Simulation summary

ordered Sn0.25Si0.75 (Pmmn), (100)-oriented surface, 6.0 Å film, hydrogen-capped by HISS+SOC → conduction band minimum below the vacuum level 3.0 eV
W4Mo3 (C2/m), V(W)^{0} center (site 2 of 2), 28-atom cell by GGA-PBEsol → D(E) averaged from about 0.4 eV below to about 0.4 eV above EF 0.574 states/eV per atom
MnFe3 (P63/mmc), (0001)-oriented surface, 3.9 Å film by HSE06 → D(E) averaged from about 0.2 eV below to about 0.2 eV above EF 0.429 states/eV per atom, spin polarisation near the Fermi level -47.77 %, maximum spin magnetic moment on a single atom 4.174 μB
ScGeTe3, I(Te) center (next to 3 Ge and 3 Sc) in a sheet, 1 in 12 by r²SCAN → D(E) averaged from about 0.4 eV below to about 0.4 eV above EF 0.388 states/eV per atom
MgPtIn (F-43m), (110)-oriented surface, 8.9 Å film by r2SCAN+SOC → D(E) averaged from about 0.2 eV below to about 0.2 eV above EF 0.415 states/eV per atom
MnRh2Ga (Fm-3m), (110)-oriented surface, 4.2 Å film by HISS → calculated Eg 0.0 eV
Mn3Al4 (I4/mmm), Re(Mn) center (8-fold site), 1 in 15 by r²SCAN (remark: doubtful: the cells may be in different spin or electronic states, so their differences needn't come from the stated change) → lattice parameter a 3.087 Å, cell parameter along the c axis 21.14 Å, average bond length at the dopant site (8 nearest neighbors) 2.630 Å, relative change in volume per atom -0.474 %
HfZrSe2Te2 (P-3m1), Bi(Se) center (next to 3 Hf), 1 in 16 by HISS → D(E) averaged from about 0.4 eV below to about 0.4 eV above EF 0.115 states/eV per atom
BaCuCoF6 (C2), (100)-oriented surface, 11.2 Å film by r²SCAN → maximum spin magnetic moment on a single atom 2.812 μB
Zr3RhGa5 (P31m) by optPBE-vdW → D(E) averaged from about 0.4 eV below to about 0.4 eV above EF 0.425 states/eV per atom
HfWO4 (I41md) by LDA → calculated Eg 0.0 eV
Fe3Ge2 (R-3m), (10-11) surface, 12.5 Å film by r²SCAN (remark: doubtful) → vacuum work function 4.7 eV
Cu2SnS3 (Fdd2), (010) surface, 17.1 Å film by HSE06 (remark: doubtful: it includes the strain energy of another functional's geometry) → γ_surf 0.4 J m⁻²
Li3SbS4 (Pmn21) by GGA-PBEsol → average volume per atom 22 Å3/atom
NiCuAl2 (Fm-3m), (110)-oriented surface, 10.3 Å film by GGA-PBEsol (remark: doubtful) → D(E) averaged from about 0.2 eV below to about 0.2 eV above EF 0.341 states/eV per atom
Ti4CrGa3 (I4/mmm), (100)-oriented surface, 4.3 Å film by HSE06 → vacuum work function 4.3 eV